- baddeleyite-type hafnia, Al substitutional on Hf (AlHf): HSE transition level ε(0/-) measured from the VBM 0.84 eV, transition level ε(0/-) measured down from the CBM 4.85 eV